Computed values

HSE predicts that Ta on Hf's site next to interstitial H in monoclinic HfO2 in P21/c (charge -1, spin 1/2, about C1 symmetry, nucleus: Hf with 7 O at 2.01 to 2.28 Å, 3.9 Å from the atom with the most spin) (remark: hardly checked against measurements for such a metal; the isotropic part lacks core polarization) has a smallest-magnitude principal value of the ¹⁷⁷Hf hyperfine tensor of 6.50 MHz, a ¹⁷⁷Hf HFC principal value Aii (second largest in magnitude) of 6.62 MHz and a ¹⁷⁷Hf principal hyperfine coupling constant (largest in magnitude) of 7.75 MHz.